First-principles data

ScGaAlN3 (Imm2), at 5 GPa
functional: PBEsol
largest N–ligand distance in the first coordination shell: 2.171 Å
volume change: -2.090 %